Computed values

hydroxylated α-cristobalite SiO₂(101) (single silanols, 4.9 OH/nm²), band of the bend of OH bonded to Si (mixed with the motion of the slab's own bonds; Si-O stretch of OH bonded to Si; the higher in wavenumber of 2 such; 5 modes per cell) at the reacting site before the step O-H* + Si(nPr)(OMe)3 → O-Si(nPr)(OMe)2* + MeOH, supercell cross-section 1.6 nm² / r²SCAN+rVV10 / share of the named motion in the band 61 %
amorphous InGaZnO₄ (a-InGaZnO₄), O atom (bonded to 2 Ga and 1 Zn at 1.82 to 1.99 Å), pristine, quenched model 1 / r²SCAN with semicore states (remark: such values missed their lab check; a learned potential made the glass) / quadrupole coupling C_Q of ¹⁷O 5.36 MHz